Calculated properties

LTO La₂CuO₄, (001) slab, a half layer of O termination above O by r2SCAN -> O surface-atom displacement along the outward normal, referenced to the slab center -0.29 Å